DFT results

GaAs (F-43m) with Ca on 3.12% of the Ga sites (6.9×10²⁰ cm⁻³), periodic array of neutral dopants, at the undoped r2SCAN lattice, no spin-orbit coupling by HSE06 on r²SCAN geometries (remark: not checked against measurements) → free holes per dopant 1, theoretical host Eg without dopants 1.304 eV